{"formula": "galena (lead monosulfide)", "case": "(001) face, 9.0 Å thick", "xc": "r²SCAN", "VBM depth below vacuum [eV]": 4.61, "measured": "PbS (Fm-3m): ionisation energy 5 eV (photoemission threshold)"}
{"formula": "TiSiC₂", "sg": "R3m, no. 160", "xc": "HSEsol", "calculated electronic band gap [eV]": 2.04}
{"formula": "Ca12N4As3P", "sg": "Pm", "xc": "HSE06+D3(BJ)", "calculated electronic band gap [eV]": 1.80}
{"formula": "Ga₂AlAsSb₂", "sg": "Imm2, no. 44", "case": "(100) face, 4.3 Å thick", "xc": "r²SCAN", "mean nearest-neighbor separation [Å]": 2.512, "distance between the top and bottom atomic planes of the slab [Å]": 3.639, "shortest interatomic distance [Å]": 2.387}
{"formula": "gallium monoarsenide", "sg": "R3̄m, no. 166", "case": "point defect V_Ga⁰, As-rich environment, 28 atoms per supercell", "xc": "MACE-MPA-0 (machine-learned potential)", "formation energy [eV]": 1.22}
{"formula": "InSb₂S₄Cl", "sg": "C2/m, no. 12", "case": "sheet, 2L", "xc": "PBE+D3(BJ)", "conduction band minimum below the vacuum level [eV]": 4.28}
{"formula": "TaWMoP₃", "sg": "Amm2, no. 38", "case": "(010) face, 8.1 Å thick", "xc": "GGA-PBEsol", "electron work function [eV]": 4.52}
{"formula": "t-zirconium(IV) oxide", "case": "(101) face, 5.9 Å thick", "xc": "GGA-PBE", "conduction band minimum below the vacuum level [eV]": 2.94, "measured": "ZrO2 (phase not stated): electron affinity 2.5 eV"}
{"formula": "Ga₃BiO₇", "sg": "R3m, no. 160", "xc": "GGA-PBE", "unit-cell parameter a [Å]": 8.541, "unit-cell parameter c [Å]": 6.709, "calculated density [g/cm³]": 6.230, "mean nearest-neighbor separation [Å]": 1.927, "average distance d_avg from Bi to the 4 nearest atoms [Å]": 2.019}
{"formula": "fluorite-type barium dichloride", "case": "(111) face, 8.4 Å thick", "xc": "DFT-LDA", "conduction band minimum below the vacuum level [eV]": 1.94}
{"formula": "SiGe", "sg": "P3̄m1, no. 164", "xc": "GGA-PBEsol", "calculated electronic band gap [eV]": 0.00, "measured": "Si0.5Ge0.5 (alloy, amorphous): optical gap 1.45 eV (film, hydrogenated a-Si,Ge:H, about 50 at.% Ge, glow discharge, Tauc plot)"}
{"formula": "LiNiP₂O₇", "sg": "C2, no. 5", "case": "point defect Li_P⁰, 33-atom simulation cell, with respect to the elemental phases", "xc": "r²SCAN", "formation energy [eV]": 8.36}
{"formula": "ZrWSi₄", "sg": "F222, no. 22", "xc": "GGA-PBE", "DOS near EF (about ±0.4 eV) [states/eV per atom]": 0.315}
{"formula": "SnSi5C6", "sg": "Cm", "case": "neutral C-on-Si antisite (site 5 of 5), 24-atom cell", "xc": "r²SCAN", "mean outward relaxation of the nearest neighbours around the defect [Å]": -0.177, "maximum change in position of a host atom [Å]": 0.210}
{"formula": "InAl₂P₃", "sg": "P3m1, no. 156", "xc": "RPBE", "calculated maximum gap around the Fermi energy [eV]": 1.425, "calculated energy separation between the highest filled and lowest empty states [eV]": 1.425}
{"formula": "α-germanium(II) sulfide", "case": "sheet, 3L", "xc": "rVV10", "remark": "doubtful", "electron effective mass [m_0]": 1.69}
{"formula": "nitratine (nitrate of soda)", "sg": "R3̄c, no. 167", "xc": "r²SCAN", "unit-cell parameter a [Å]": 5.063, "unit-cell parameter c [Å]": 16.26, "measured": "a = 5.07, c = 16.829 Å (soda niter (calcite type), 298 K, X-ray diffraction)"}
{"formula": "W₂MoReS₈", "sg": "Pm, no. 6", "case": "sheet, 1 layer thick", "xc": "r²SCAN+D3(BJ)", "energy of cleavage [J/m2]": 0.45}
{"formula": "TaMoS₂Se₂", "sg": "P3m1, no. 156", "xc": "PBE+D3(BJ)", "unit-cell parameter a [Å]": 3.291, "unit-cell parameter c [Å]": 12.36}
{"formula": "PdNiBi2", "sg": "P-3m1", "xc": "GGA-PBEsol", "bulk elastic modulus [GPa]": 102}
{"formula": "caesium aluminate", "sg": "Fd3̄m, no. 227", "case": "point defect Hg_Al, substituted fraction x = 1/8", "xc": "GGA-PBE", "mean dopant-site bond length (CN = 4) [Å]": 2.194, "ΔV/V (per-atom volumes) [%]": 4.418}
{"formula": "Mg₂Cd₃O₅", "sg": "C2/m, no. 12", "case": "point defect V_Mg⁰, 30-atom supercell", "xc": "GGA-PBE", "M_tot per cell [μB]": 2, "largest atomic spin magnetic moment [μB]": 0.162}
{"formula": "GeSiO4", "sg": "P21", "case": "neutral Si vacancy, 24-atom cell", "xc": "GGA-PBEsol", "M_tot per cell [μB]": 4, "largest atomic spin magnetic moment [μB]": 0.596}
{"formula": "Al2PAs", "sg": "R3m", "case": "(11-20) surface, 3.9 Å film", "xc": "GGA-PBEsol", "surface energy [J/m2]": 0.73}
{"formula": "Co₂NiSi₆", "sg": "C2/m, no. 12", "case": "point defect Oᵢ⁰, 36-atom simulation cell, with respect to the elemental phases", "xc": "r²SCAN", "remark": "doubtful: it includes the strain energy of another functional's geometry", "formation energy [eV]": -1.15}
{"formula": "SrTiNi₂Sb₂", "sg": "R3m, no. 160", "case": "(112̄0) face, 6.5 Å thick", "xc": "GGA-PBE", "VBM depth below vacuum [eV]": 3.81}
{"formula": "CaFCl", "sg": "P4/nmm, no. 129", "case": "point defect Clᵢ⁰, in-plane strain: +0.75% biaxial, plane: (001), cell size: 24 atoms, μi = μi(pure element)", "xc": "PBEsol+D3", "remark": "doubtful: it includes the strain energy of another functional's geometry", "formation energy [eV]": 3.49}
{"formula": "Sn₂S₂SeTe", "sg": "P3m1, no. 156", "case": "point defect S_Sn⁰ (next to 3 Se and 3 Te), -0.75% biaxial strain in the (0001) plane of the ordered structure, 24-atom supercell", "xc": "optB88-vdW", "DOS near EF (about ±0.4 eV) [states/eV per atom]": 0.235}
{"formula": "VS₂O₈", "sg": "R3, no. 146", "case": "point defect Liᵢ⁰, 33-atom supercell", "xc": "GGA-PBE", "maximum change in position of a host atom [Å]": 0.253}
{"formula": "Ga4AlP5", "case": "(100) film, about 9 Å thick ({310} on the underlying cubic axes)", "xc": "PBE0@PBE", "VBM depth below vacuum [eV]": 5.35}
{"formula": "Mo₄S₅SeTe₂", "sg": "Cm, no. 8", "xc": "MACE-MPA-0+D3(BJ) (machine-learned potential)", "lowest optical phonon frequency at Γ (imaginary shown as negative) [cm⁻¹]": 62.95}
{"formula": "PbCdSe₂", "sg": "R3̄m, no. 166", "case": "point defect Bi_Pb, substituted fraction x = 1/7", "xc": "PET-OMAD-S (machine-learned potential)", "energy of substitution [eV]": 0.43}